When the band of the O-H stretch of weakly hydrogen-bonded OH bonded to Si (one mode per cell) at the reacting site before the step Hf-O-H* + SiMe3(NMe2) → Hf-O-SiMe3* + HNMe2 (earlier: HfCl4 binds at O-H and loses Cl as HCl, then H2O replaces the grafted group's Cl with OH, releasing HCl (three times)) on α-cristobalite SiO2(101) with 4.9 single silanols per nm² (1.6 nm² cell) is calculated with r²SCAN+rVV10 (remark: such values missed their lab check in r2SCAN+rVV10), the ν̃_harm is 3683 cm^-1 and the ν̃_harm with H replaced by ²H is 2683 cm^-1. We ran rev-vdW-DF2 on the band of the umbrella of CH3 bonded to N (2 modes per cell) at the reacting site before the step N-Hf(NH2)(NEtMe)2* + NH3 → N-Hf(NH2)2(NEtMe)* + HNEtMe (earlier: Hf(NEtMe)4 binds at N-H and loses NEtMe as HNEtMe, then NH3 replaces the grafted group's NEtMe with NH2, releasing HNEtMe) on β-Si3N4(0001) with NH2 and NH coverages of 6.0 and 6.0 nm⁻² (1.5 nm² per periodic cell) (remark: such values missed their lab check in r2SCAN+rVV10) and found that its harmonic vibrational frequency (intensity-weighted average) is 1395 cm^-1. We ran GGA-PBEsol on the band of the antisymmetric C-H stretch of CH2 bonded to two C (one mode per cell) at the reacting site after the step Si-H* + Ru(EtCp)(dmpd) → Si-Ru(EtCp)* + Hdmpd (dmpd = 2,4-dimethylpentadienyl) on H–Si(100)(2×1) with one Si–H bond per dimer atom (1.2 nm² per periodic cell) (remark: the product may have lower forms) and found that its ν̃_harm is 2958 cm^-1.